Calculations on cubic GeNi2O4 (Fd-3m) with PBE yield a formation energy of -1.11 eV atom⁻¹.

Calculations on GaGe8Si3 (P1) (close pair) with PW91 (remark: doubtful: it includes the strain energy of another functional's geometry) yield a defect–defect interaction energy (negative if attractive) of -0.034 eV.